Ta7V6 [R-3m], (10-11) surface, 4.3 Å film; HSE (remark: doubtful: it includes the strain energy of another functional's geometry); surface energy 3.04 J m-2
cubic AuCu [Pm-3m], (110) face, 6.5 Å film; GGA-PBEsol; surface energy 1.29 J m-2
Ti5PtZn2 [I4/mmm], (100) surface, 3.8 Å film; r²SCAN (remark: doubtful: it includes the strain energy of another functional's geometry); surface energy 1.84 J m-2
Cd5S4Se [R-3m], (11-20) surface, 7.7 Å film; TM (remark: doubtful: it includes the strain energy of another functional's geometry); surface energy 0.74 J m-2
Hf2RuGe2 [P4/mbm], (100) surface, 6.4 Å film; HSE (remark: doubtful: it includes the strain energy of another functional's geometry); surface energy 2.13 J m-2
orthorhombic SrCuZn3 [Cmcm], (100) face, 9.0 Å film; r²SCAN; surface energy 0.86 J m-2
orthorhombic VRh2 [Pnma], (010) face, 8.1 Å film; PET-OMat-S (machine-learned potential); surface energy 2.23 J m-2
tetragonal ZrMnGe [I4/mmm], (100) face, 11.3 Å film; HSE (remark: doubtful: it includes the strain energy of another functional's geometry); surface energy 1.96 J m-2
orthorhombic ScIrAl2 [Cmcm], (001) face, 3.5 Å film; HSE (remark: doubtful: it includes the strain energy of another functional's geometry); surface energy 1.85 J m-2
Ca2MnBiO6 [C2/m], (010) surface, 11.1 Å film; r²SCAN (remark: not the ground state); surface energy 0.85 J m-2
orthorhombic ScIrGa [Pnma], (001) face, 15.0 Å film; GGA-PBEsol; surface energy 2.06 J m-2
monoclinic ordered Rb0.2Na0.8I [C2/m], (010) face, 6.9 Å film; PET-OMAD-S (machine-learned potential); surface energy 0.20 J m-2
Mo2CrRuN4 [P-3m1], (10-10) surface, 7.3 Å film; GGA-PBEsol (remark: doubtful: the reference from which the result counts may be unsound); surface energy 1.92 J m-2
pyrite-type platinum(IV) oxide, (110) face, 10.4 Å film; r²SCAN; surface energy 2.04 J m-2
monoclinic Ti4W [P21/m], (001) face, 13.8 Å film; SevenNet-0 (machine-learned potential); surface energy 2.23 J m-2
rhombohedral CaHfN2 [R-3m], (11-20) face, 11.4 Å film; PET-MAD-S 1.6 (machine-learned potential); surface energy 2.21 J m-2
Mg2Ag3In [P-3m1], (11-20) surface, 4.7 Å film; GGA-PBEsol; surface energy 0.84 J m-2
hexagonal SrZnOTe [P63mc], (11-20) face, 6.2 Å film; N12 (remark: doubtful: it includes the strain energy of another functional's geometry); surface energy 0.41 J m-2
orthorhombic In2BiTe [Cmcm], (110) face, 9.1 Å film; SG4 (remark: doubtful: it includes the strain energy of another functional's geometry); surface energy 0.29 J m-2
orthorhombic perovskite calcium iridate, (001) face, 10.5 Å film; r²SCAN; surface energy 1.64 J m-2
Mg3Rh2Zn4 [C2/m], (100) surface, 8.3 Å film; GGA-PBEsol; surface energy 1.55 J m-2
tetragonal Fe8N [I4/mmm], (101) face, 16.5 Å film; MEAM (force field); surface energy 2.00 J m-2
orthorhombic V2Rh3 [Immm], (110) face, 6.5 Å film; r2SCAN+SOC; surface energy 2.27 J m-2
orthorhombic TiIrGe [Pnma], (001) face, 7.3 Å film; mBEEF (remark: doubtful: it includes the strain energy of another functional's geometry); surface energy 2.27 J m-2
hexagonal Hf3Cu4Si2 [P-62m], (10-10) face, 16.2 Å film; MACE-MPA-0 (machine-learned potential); surface energy 2.10 J m-2
monoclinic ZrS2 (zirconium(IV) sulfide) [P21/m], (100) face, 9.6 Å film; r2SCAN+rVV10; surface energy 0.40 J m-2
orthorhombic SrCaZnAs2 [Cmc21], (010) face, 8.2 Å film; GGA-PBEsol; surface energy 0.81 J m-2
trigonal Rb3HCl2 [P-3m1], (11-20) face, 9.0 Å film; HSE; surface energy 0.22 J m-2
tetragonal NaAlI4 (sodium tetraiodoaluminate) [I-4], (100) face, 17.8 Å film; LDA (remark: doubtful: it includes the strain energy of another functional's geometry); surface energy 0.05 J m-2
monoclinic Pb3SnS4 [P21/m], (010) face, 8.3 Å film; HSE; surface energy 0.14 J m-2
tetragonal CrAl2 [I41/amd], (001) face, 5.8 Å film; GGA-PBEsol; surface energy 1.82 J m-2
orthorhombic LuGaO3, (100) face, 11.0 Å film; GGA-PBEsol; surface energy 1.40 J m-2